Task: estimate the r²SCAN+rVV10 result for an isolated slab with 6 metal-atom layers built from bulk P42/nmc Hf<sub>0.5</sub>Zr<sub>0.5</sub>O<sub>2</sub> in the (101) orientation (indexed on a 3.6 × 3.6 × 5.2 Å cell, Hf and Zr in alternate planes, 1×2 cell, bare, doped with 2 Y for Hf and 1 O vacancy per 90 Å² cell, dopants in the outermost cation layer at the face with the lower vacuum level before doping) (remark: not checked against measurements; the doped film is only metastable).
Answer: average effective coordination number of Y 6.5, avg. bond length (Y) 2.337 angstrom, average q<sub>Bader</sub>(Y) 2.26 e, minimum Y–Y separation 7.12 angstrom, minimum Y–oxygen vacancy separation 4.19 angstrom and bond-vector change averaged over bonds far from the dopants 0.04 angstrom